Computed values

When orthorhombic PtSi (-1% axial strain in the [100] direction) is calculated with PBEsol, the longest Pt–X distance (X = first-shell neighbor) is 2.905 angstrom and the strain averaged over the two transverse directions is 0.320 %.
When PtNiSi$_2$ [Pmn2$_1$] (+0.5% axial strain in the [010] direction) is calculated with PBEsol, the longest Pt–X distance (X = first-shell neighbor) is 2.808 angstrom and the strain averaged over the two transverse directions is -0.176 %.
When SnPtS$_4$ [P2/m] (-1% isotropic strain within the (100) plane) is calculated with PBE+D3(BJ), the longest Pt–X distance (X = first-shell neighbor) is 2.402 angstrom and the (100) out-of-plane strain is 1.514 %.
When InPtZn [Imma] (+1.2% axial strain in the [001] direction) is calculated with PBEsol, the longest Pt–X distance (X = first-shell neighbor) is 3.050 angstrom and the strain averaged over the two transverse directions is -0.593 %.
When Fe9PtSn2 [Cmmm] (+2.4% uniaxial strain along [100]) is calculated with PBEsol, the longest Pt–X distance (X = first-shell neighbor) is 2.693 angstrom and the strain averaged over the two transverse directions is -0.769 %.
When Pt$_2$Pd$_2$GeSi$_3$ [Pm] (-2% isotropic strain within the (001) plane) is calculated with PBEsol, the longest Pt–X distance (X = first-shell neighbor) is 2.920 angstrom and the (001) out-of-plane strain is 2.115 %.
When PtCuAl$_2$ [P2/m] (+1.5% isotropic strain within the (001) plane) is calculated with PBEsol, the longest Pt–X distance (X = first-shell neighbor) is 2.874 angstrom and the (001) out-of-plane strain is -1.233 %.
We ran r2SCAN+D3(BJ) on Pt$_2$TeSe$_3$ [P2/m] (-1% isotropic strain within the (001) plane) and found that its longest Pt–X distance (X = first-shell neighbor) is 2.645 angstrom and its (001) out-of-plane strain is 2.629 %.
When PtPdAu$_2$ [P2/m] (+1% axial strain in the [001] direction) is calculated with PBE, the longest Pt–X distance (X = first-shell neighbor) is 2.885 angstrom and the strain averaged over the two transverse directions is -0.359 %.
When W$_2$IrPt [Pmm2] (-1.5% isotropic strain within the (100) plane) is calculated with r2SCAN, the longest Pt–X distance (X = first-shell neighbor) is 2.795 angstrom and the (100) out-of-plane strain is 1.086 %.
We ran LDA on LiPt$_4$Au$_2$Cd [Pmmm] (+2.4% isotropic strain within the (001) plane) and found that its longest Pt–X distance (X = first-shell neighbor) is 2.905 angstrom and its (001) out-of-plane strain is -3.438 %.
When Mo$_2$Pt$_3$Pd [Pmm2] (+1% isotropic strain within the (001) plane) is calculated with PBEsol, the longest Pt–X distance (X = first-shell neighbor) is 2.811 angstrom and the (001) out-of-plane strain is -0.633 %.
When Ir$_2$PtNiSi$_4$ [Pm] (+1.5% axial strain in the [001] direction) is calculated with PBE, the longest Pt–X distance (X = first-shell neighbor) is 2.998 angstrom and the strain averaged over the two transverse directions is -0.500 %.
When Mn$_6$Pt$_5$Cu [Pmmm] (-2.4% isotropic strain within the (010) plane) is calculated with PBE, the longest Pt–X distance (X = first-shell neighbor) is 2.974 angstrom.
We ran PBE on RuPtGeSi [P2$_1$] (-0.75% isotropic strain within the (010) plane) and found that its longest Pt–X distance (X = first-shell neighbor) is 3.070 angstrom and its (010) out-of-plane strain is 0.936 %.
We ran PBEsol on Fe2PtNi [Pmmm] (+1.6% biaxial strain in the (010) plane) and found that its longest Pt–X distance (X = first-shell neighbor) is 2.651 angstrom and its (010) out-of-plane strain is -1.771 %.
When PtPdZn$_2$ [Pmmm] is calculated with PBEsol, the longest Pt–X distance (X = first-shell neighbor) is 2.848 angstrom.
We ran PBEsol on FeCoPtNi [Pmmm] and found that its longest Pt–X distance (X = first-shell neighbor) is 2.578 angstrom.
When PdPt$_2$Co$_3$O$_6$ [C2/m] (+1.2% isotropic strain within the (001) plane) is calculated with PBEsol, the longest Pt–X distance (X = first-shell neighbor) is 1.980 angstrom and the (001) out-of-plane strain is -0.631 %.
We ran PBE+D3(BJ) on HfPtS$_4$ [P2/m] (+2% axial strain in the [100] direction) and found that its longest Pt–X distance (X = first-shell neighbor) is 2.439 angstrom and its strain averaged over the two transverse directions is -0.204 %.
When Fe3Co4Pt [Cmmm] (+1.2% uniaxial strain along [001]) is calculated with PBEsol, the longest Pt–X distance (X = first-shell neighbor) is 2.711 angstrom and the strain averaged over the two transverse directions is -0.454 %.
When Ru$_5$Pt$_3$ [Pmm2] (+2% axial strain in the [100] direction) is calculated with PBE, the longest Pt–X distance (X = first-shell neighbor) is 2.877 angstrom and the strain averaged over the two transverse directions is -0.582 %.
When Li2Pt5Zn5 [Cmm2] (-1.5% biaxial strain in the (001) plane) is calculated with PBEsol, the longest Pt–X distance (X = first-shell neighbor) is 3.088 angstrom and the (001) out-of-plane strain is 1.108 %.
We ran PBE on Mn$_6$PtNi$_5$ [P2/m] (-2.4% isotropic strain within the (010) plane) and found that its longest Pt–X distance (X = first-shell neighbor) is 3.022 angstrom and its (010) out-of-plane strain is 4.294 %.